{"compound": "AuGa2 on diamond(111)", "method": "r2SCAN with HSE06 band edges", "remark": "this method failed its lab check", "n-type Schottky barrier height [eV]": 4.00, "p-type Schottky barrier height [eV]": 1.29}